Computed values

| Crystal | Space group | Case | Theory | Remark | Result |
|---|---|---|---|---|---|
| GeAl2HfO6 | P4/mmm | - | DFT-PBE | - | softest optical mode frequency at q = 0 (negative if unstable) -236.4 1/cm; relative permittivity εr (electronic contribution, averaged over directions) 6.946; isotropically averaged refractive index n(λ → ∞) 2.636; extraordinary minus ordinary refractive index -0.151 |
| TaNbAs2 | Imm2 | +0.8% biaxial strain in the (100) plane | MACE-MPA-0+D3(BJ) (machine-learned potential) | - | strain energy per atom 2.205 meV atom⁻¹; half-trace of the in-plane stress tensor (compression negative) 2.549 GPa |
| Sn2CdZnO4 | P4/mmm | - | DFT-PBE | - | heat of formation -0.9 eV per atom |
| 14H-SiC | - | +1.5% biaxial strain in the (10-10) plane, other dimensions held | GFN1-xTB (tight binding) | - | strain energy per atom 7.777 meV atom⁻¹; half-trace of the in-plane stress tensor (compression negative) 7.150 GPa |
| In2Al2NSb3 | R3m | - | DFT-PBE | - | DOS within ~0.2 eV of EF 0.214 states/eV per atom |
| Sr3Hf2SnO9 | P-3m1 | +0.8% biaxial strain in the (0001) plane | DFT-PBEsol | - | ε⊥ (normal to the (0001) plane) -0.638 % |
| B2 NiSi | - | - | DFT-PBE | - | DOS within ~0.2 eV of EF 0.314 states/eV per atom; Fermi velocity averaged over the Fermi surface 6.852 10⁵ m/s; energy relative to the P213 phase 124.5 meV atom⁻¹ |
| LaAlO3 | I4/mcm | +1% uniaxial strain along [001] | DFT-PBE | - | strain energy per atom 0.806 meV atom⁻¹; uniaxial stress σ (positive in tension) 2.332 GPa |
| SnGe2SiO8 | C2 | - | DFT-PBEsol | - | heat of formation -1.9 eV per atom |
| zinc-blende InN | - | +2% uniaxial strain along [111] | PET-OMat-S (machine-learned potential) | - | softest optical mode frequency at q = 0 (negative if unstable) 421.5 1/cm |
| 3R-LiTiS2 | R-3m | - | optB88-vdW | doubtful | net spin moment 0.1 Bohr magnetons per atom |
| Zn3S2Se | P3m1 | - | DFT-PBEsol | - | a-axis length 3.848 Å; c-axis lattice parameter 18.91 Å; volumetric mass density 4.646 g cm⁻³; mean nearest-neighbour distance 2.342 Å; minimum first-shell distance around S 2.312 Å; maximum distance from S to its first-shell neighbors 2.343 Å |